First-principles data

compound  symmetry  theory  result
Hf(TeO3)2  R-3  r2SCAN+rVV10  shear modulus 12 GPa; tensile modulus 29 GPa
PdAsSe  Pbcn  r2SCAN+rVV10  net spin moment 0.00 μ_B/atom